With r2SCAN+rVV10, we obtain for α-cristobalite SiO$_2$(101) with 4.9 single silanols per nm², after replacing 4.9 OH per nm² by F (periodic surface cell, 1.63 nm² in area) a HOMO level of the slab's upper half relative to vacuum of -9.39 eV and a lowest empty level of the top half of the slab, measured from vacuum of -2.31 eV.

Calculations on a rearranged form of amorphous HfO2 with F, after replacing 0.8 O per nm² by 2 F each (1.20 nm² cell) with r2SCAN+rVV10 (remark: one patch of a glass that a learned potential made) yield a HOMO level of the slab's upper half relative to vacuum of -7.41 eV and a lowest empty level of the top half of the slab, measured from vacuum of -3.14 eV.

Calculations on a rearranged form of amorphous Al2O3 with OH (periodic surface cell, 1.11 nm² in area) with HSE06//r2SCAN+rVV10 (remark: one patch of a glass that a learned potential made) yield a HOMO level of the slab's upper half relative to vacuum of -6.72 eV and a lowest empty level of the top half of the slab, measured from vacuum of -1.47 eV.

Calculations on GaN(10$\bar{1}$0), initially unterminated, after 1.0 N/nm² were exchanged for 3 Cl each (periodic surface cell, 0.99 nm² in area) with HSE06//r2SCAN+rVV10 yield a HOMO level of the slab's upper half relative to vacuum of -7.57 eV and a lowest empty level of the top half of the slab, measured from vacuum of -3.88 eV.

Calculations on hydroxylated anatase TiO$_2$(001) (4.7 terminal OH nm⁻²) after exchange of 4.7 OH nm⁻² for Cl (periodic surface cell, 1.28 nm² in area) with HSE06//r2SCAN+rVV10 yield a HOMO level of the slab's upper half relative to vacuum of -8.50 eV and a lowest empty level of the top half of the slab, measured from vacuum of -5.56 eV.

Calculations on Si0.5Ge0.5(100)-(2×1), with one H on each dimer atom, after replacing 3.3 H per nm² by F (1.23 nm² cell) with r2SCAN+rVV10 (remark: one random arrangement of the alloy; this method missed its lab check on level shifts) yield a HOMO level of the slab's upper half relative to vacuum of -5.71 eV and a lowest empty level of the top half of the slab, measured from vacuum of -4.38 eV.

With r2SCAN+rVV10, we obtain for AlN(10-10), with one OH on each top Al and one H on each top N, after adsorbing 1.1 HCl per nm² (periodic surface cell, 0.93 nm² in area) (remark: the starting surface has a lower form) a HOMO level of the slab's upper half relative to vacuum of -7.29 eV and a lowest empty level of the top half of the slab, measured from vacuum of -2.17 eV.

With HSE06//r2SCAN+rVV10, we obtain for HF-treated bixbyite Y$_2$O$_3$(111) (bare before treatment, 9.3 HF/nm² adsorbed) (periodic surface cell, 1.94 nm² in area) (remark: a rebuilt layer, which a real surface needn't reach) a HOMO level of the slab's upper half relative to vacuum of -7.09 eV and a lowest empty level of the top half of the slab, measured from vacuum of -1.21 eV.

Calculations on initially bare α-MoO3(010), after adsorbing 3.1 HF per nm² (1.29 nm² cell) with r2SCAN+rVV10 (remark: the slab may be too thin) yield a HOMO level of the slab's upper half relative to vacuum of -8.94 eV and a lowest empty level of the top half of the slab, measured from vacuum of -6.61 eV.

With r2SCAN+rVV10, we obtain for a MgO(100) slab with 11.4 HF per nm² adsorbed on its originally bare surface (periodic surface cell, 1.41 nm² in area) (remark: a rebuilt layer, which a real surface needn't reach) a HOMO level of the slab's upper half relative to vacuum of -6.00 eV and a lowest empty level of the top half of the slab, measured from vacuum of -1.03 eV.

With r2SCAN+rVV10, we obtain for initially clean rutile SnO$_2$(110) with 0.8 adsorbed HCl molecules per nm² (periodic surface cell, 1.29 nm² in area) (remark: sensitive to the slab's thickness) a HOMO level of the slab's upper half relative to vacuum of -7.85 eV and a lowest empty level of the top half of the slab, measured from vacuum of -6.38 eV.

With HSE06//r2SCAN+rVV10, we obtain for Si(111), with one H on each top Si atom, after replacing 7.8 H per nm² by F (1.15 nm² cell) (remark: r2SCAN+rVV10 missed its lab check on level shifts) a HOMO level of the slab's upper half relative to vacuum of -7.07 eV and a lowest empty level of the top half of the slab, measured from vacuum of -5.47 eV.